According to PBE0, a neutral Ga-on-Sb antisite (GaSb) (site 1 of 4) in Al1 Ga2 Sb3 [No. 25] (24-atom cell) (remark: doubtful) has a total magnetic moment per cell of 0.500 μB and a maximum local spin moment of 0.070 μB.